First-principles data

clean Ta(110), ordered monolayer of the phosphonic acid C10H6F17O3P (R-PO(OH)2 → RPO3* + H2, R = 1H,1H,2H,2H-perfluorodecyl), 3.72 molecules per nm², 2 per cell; rev-vdW-DF2 (remark: this kind of calculation missed its lab check; such changes were mostly too negative); overlayer-induced change in work function ΔW: -1.00 eV
unpassivated (110) face of rutile-structured TiO2, ordered monolayer of the thiol C11H22S (R-SH → RS* + H*, R = undec-10-enyl, H* on a surface anion), 5.23 molecules per nm², 2 per cell; BEEF-vdW on rev-vdW-DF2 geometries (remark: this kind of calculation missed its lab check; sensitive to the slab's thickness; such changes were mostly too negative; not every molecule is bonded to the surface; protons moved, so the layer isn't quite the equation's product); ΔWF upon coating (vacuum-level offset, band bending not included): -0.53 eV
uncoated AlN(10-10) substrate, ordered monolayer of the phosphonic acid C7H9O3P (R-PO(OH)2 → RPO3H* + H*, R = benzyl, H* on a surface anion), 4.32 molecules per nm², 2 per cell; optB88-vdW on rev-vdW-DF2 geometries (remark: this kind of calculation missed its lab check; such changes were mostly too negative; protons moved, so the layer isn't quite the equation's product; the molecules pull a cation off the surface, and may etch it); ΔWF upon coating (vacuum-level offset, band bending not included): 0.20 eV
clean Pt(111), ordered monolayer of the carboxylic acid C7HF5O2 (R-COOH → RCOO* + ½ H2, R = pentafluorophenyl), 3.75 molecules per nm², 2 per cell; r²SCAN+rVV10 on rev-vdW-DF2 geometries (remark: this kind of calculation missed its lab check; such changes were mostly too negative); overlayer-induced change in work function ΔW: -0.40 eV
clean Pd(111), ordered monolayer of the carboxylic acid C7H6O2 (R-COOH → RCOO* + ½ H2, R = phenyl), 4.36 molecules per nm², 2 per cell; optB88-vdW on rev-vdW-DF2 geometries (remark: this kind of calculation missed its lab check; r2SCAN+rVV10's magnetism here may be an artefact; such changes were mostly too negative; noisy by about 0.05 eV); overlayer-induced change in work function ΔW: -1.52 eV
bare Nb(110), ordered monolayer of the carboxylic acid C9H18O2 (R-COOH → RCOO* + ½ H2, R = octyl), 4.34 molecules per nm², 1 per cell; optB88-vdW on rev-vdW-DF2 geometries (remark: this kind of calculation missed its lab check; such changes were mostly too negative; noisy by about 0.05 eV; a carboxylate has bent over, and binds through its carbon too); overlayer-induced change in work function ΔW: -1.16 eV
uncoated RuAl(110) substrate, ordered monolayer of the thiol C11H24OS (R-SH → RS* + ½ H2, R = 11-hydroxyundecyl), 3.99 molecules per nm², 1 per cell; optB88-vdW on rev-vdW-DF2 geometries (remark: this kind of calculation missed its lab check; r2SCAN+rVV10's magnetism here may be an artefact; such changes were mostly too negative; noisy by about 0.05 eV); overlayer-induced change in work function ΔW: -1.14 eV
H-capped diamond(111), each top C atom bonded to exactly one H, ordered monolayer of the alkene C8H8 (C-H* + R-CH=CH2 → C-CH2CH2R*, R = phenyl), 4.56 molecules per nm², 2 per cell; r²SCAN+rVV10 on rev-vdW-DF2 geometries (remark: this kind of calculation missed its lab check; such changes were mostly too negative); ΔWF upon coating (vacuum-level offset, band bending not included): -0.19 eV
bare TiN(100), ordered monolayer of the thiol C7H8S (R-SH → RS* + ½ H2, R = benzyl), 3.74 molecules per nm², 1 per cell; r²SCAN+rVV10 on rev-vdW-DF2 geometries (remark: this kind of calculation missed its lab check; such changes were mostly too negative); overlayer-induced change in work function ΔW: 1.08 eV
bare wurtzite ZnO(10-10), ordered monolayer of the thiol C6H6S (R-SH → RS* + H*, R = phenyl, H* on a surface anion), 3.98 molecules per nm², 2 per cell; BEEF-vdW on rev-vdW-DF2 geometries (remark: this kind of calculation missed its lab check; such changes were mostly too negative); ΔWF upon coating (vacuum-level offset, band bending not included): -0.74 eV
hydroxylated monoclinic-phase HfO2 (-111) bearing 2.3/nm² terminal OH and 2.3/nm² bridging OH, ordered monolayer of the silanetriol C18H40O3Si (O-H* + R-Si(OH)3 → O-Si(OH)2R* + H2O, R = octadecyl), 2.29 molecules per nm², 1 per cell; optB88-vdW on rev-vdW-DF2 geometries (remark: this kind of calculation missed its lab check; such changes were mostly too negative; the silanes aren't cross-linked; protons moved, so the layer isn't quite the equation's product; includes a rearrangement of the surface); ΔWF upon coating (vacuum-level offset, band bending not included): -1.31 eV
bare rutile GeO2(110), ordered monolayer of the carboxylic acid C13H26O2 (R-COOH → RCOO* + H*, R = dodecyl, H* on a surface anion), 2.8 molecules per nm², 1 per cell; optB88-vdW on rev-vdW-DF2 geometries (remark: this kind of calculation missed its lab check; sensitive to the slab's thickness; such changes were mostly too negative); ΔWF upon coating (vacuum-level offset, band bending not included): -2.59 eV
bare TiC(100), ordered monolayer of the phosphonic acid C6H7O3P (R-PO(OH)2 → RPO3H* + ½ H2, R = phenyl), 3.06 molecules per nm², 2 per cell; rev-vdW-DF2 (remark: this kind of calculation missed its lab check; such changes were mostly too negative); overlayer-induced change in work function ΔW: -0.38 eV
bare Rh(111), ordered monolayer of the alcohol C8H18O (R-OH → RO* + ½ H2, R = octyl), 4.6 molecules per nm², 2 per cell; BEEF-vdW on rev-vdW-DF2 geometries (remark: this kind of calculation missed its lab check; such changes were mostly too negative); overlayer-induced change in work function ΔW: -1.36 eV
Ge(111), with one H on each top Ge atom, ordered monolayer of the alkene C12H7F17 (Ge-H* + R-CH=CH2 → Ge-CH2CH2R*, R = 1H,1H,2H,2H-perfluorodecyl), 2.89 molecules per nm², 2 per cell; rev-vdW-DF2 (remark: this kind of calculation missed its lab check; such changes were mostly too negative); ΔWF upon coating (vacuum-level offset, band bending not included): 0.58 eV
clean Ir(111), ordered monolayer of the alkyne C10H18 (R-C≡CH → RCC* + ½ H2, R = octyl), 5.24 molecules per nm², 1 per cell; r²SCAN+rVV10 on rev-vdW-DF2 geometries (remark: this kind of calculation missed its lab check; such changes were mostly too negative); overlayer-induced change in work function ΔW: -2.67 eV
bare α-Al2O3(0001), ordered monolayer of the carboxylic acid C12H25NO2 (R-COOH → RCOO* + H*, R = 11-aminoundecyl, H* on a surface anion), 3.41 molecules per nm², 2 per cell; BEEF-vdW on rev-vdW-DF2 geometries (remark: this kind of calculation missed its lab check; such changes were mostly too negative); ΔWF upon coating (vacuum-level offset, band bending not included): -1.31 eV
bare m-ZrO2(-111) surface, ordered monolayer of the thiol C7H8S (R-SH → RS* + H*, R = benzyl, H* on a surface anion), 4.51 molecules per nm², 2 per cell; r²SCAN+rVV10 on rev-vdW-DF2 geometries (remark: this kind of calculation missed its lab check; such changes were mostly too negative; protons moved, so the layer isn't quite the equation's product); ΔWF upon coating (vacuum-level offset, band bending not included): -1.25 eV
clean Ti(0001), ordered monolayer of the carboxylic acid C7H6O2 (R-COOH → RCOO* + ½ H2, R = phenyl), 4.49 molecules per nm², 2 per cell; BEEF-vdW on rev-vdW-DF2 geometries (remark: this kind of calculation missed its lab check; r2SCAN+rVV10's magnetism here may be an artefact; such changes were mostly too negative; a carboxylate has bent over, and binds through its carbon too; without spin, though the layer may be magnetic); overlayer-induced change in work function ΔW: -1.17 eV
clean Al(111), ordered monolayer of the thiol C11H24S (R-SH → RS* + ½ H2, R = undecyl), 4.15 molecules per nm², 2 per cell; optB88-vdW on rev-vdW-DF2 geometries (remark: this kind of calculation missed its lab check; such changes were mostly too negative; noisy by about 0.05 eV; a thicker slab binds a little more weakly); overlayer-induced change in work function ΔW: -0.77 eV
bare hexagonal La2O3(0001), ordered monolayer of the amine C8H19N (R-NH2 → RNH2*, R = octyl), 2.99 molecules per nm², 2 per cell; optB88-vdW on rev-vdW-DF2 geometries (remark: this kind of calculation missed its lab check; such changes were mostly too negative); ΔWF upon coating (vacuum-level offset, band bending not included): -1.14 eV
clean Cu(100), ordered monolayer of the alkyne C12H5F17 (R-C≡CH → RCC* + ½ H2, R = 1H,1H,2H,2H-perfluorodecyl), 2.25 molecules per nm², 1 per cell; rev-vdW-DF2 (remark: this kind of calculation missed its lab check; such changes were mostly too negative); overlayer-induced change in work function ΔW: -0.28 eV
clean Ag(111), ordered monolayer of the amine C18H39N (R-NH2 → RNH2*, R = octadecyl), 3.97 molecules per nm², 2 per cell; BEEF-vdW on rev-vdW-DF2 geometries (remark: this kind of calculation missed its lab check; such changes were mostly too negative; not every molecule is bonded to the surface); overlayer-induced change in work function ΔW: -1.48 eV
bare tetragonal SrTiO3(001), TiO2-ended, ordered monolayer of the phosphonic acid C6H7O3P (R-PO(OH)2 → RPO3H* + H*, R = phenyl, H* on a surface anion), 4.95 molecules per nm², 3 per cell; BEEF-vdW on rev-vdW-DF2 geometries (remark: this kind of calculation missed its lab check; such changes were mostly too negative; not every molecule is bonded to the surface; protons moved, so the layer isn't quite the equation's product); ΔWF upon coating (vacuum-level offset, band bending not included): -1.05 eV